Computed values

Compound; Case; Method; Remark; C_Q (e²qQ/h) of ¹⁷O [MHz]
amorphous InGaZnO4 (a-InGaZnO4); O atom (bonded to 1 In, 1 Ga and 2 Zn at 1.91 to 2.25 Å), defect-free, quenched sample 4; HSE06 on r2SCAN geometries; "such values missed their lab check; a learned potential made the glass"; 3.54